DFT results

At the r2SCAN+rVV10 level, BiTaS4 [C2/m] shows a density of states at the Fermi energy including spin-orbit interaction of 0.06 per eV per atom.